Computed values

With HSE06-D3(BJ)//r2SCAN+rVV10, we obtain for the etch step (*Si)GeH2(OH) + HCl(g) → *SiH + GeH2Cl(OH)(g) (HCl breaking the last Ge-Si back bond) on Si(111) with a monolayer of H (one on each outermost Si atom) (periodic slab with a lateral area of 1.15 nm²) (remark: r2SCAN+rVV10 missed its lab check on barriers) an activation barrier (from the adsorbed state) of 1.83 eV, a transition-state energy (relative to the separated reactants) of 1.39 eV and a reverse barrier (from the adsorbed products) of 1.88 eV.
With RPBE//r2SCAN+rVV10, we obtain for the etch step (*O)3Si(CH3) + H2O(g) → (*O)2Si(CH3)(OH) + *OH (H2O breaking the Si-O back bond) on α-cristobalite SiO2(101) with 4.9 Si-CH3 per nm² (periodic slab with a lateral area of 1.63 nm²) (remark: r2SCAN+rVV10 missed its lab check on barriers; a lower path may exist) an activation barrier (from the adsorbed state) of 1.85 eV, a transition-state energy (relative to the separated reactants) of 1.96 eV, a reverse barrier of 0.19 eV and an overall barrier (largest rise from any state to a later one) of 1.96 eV.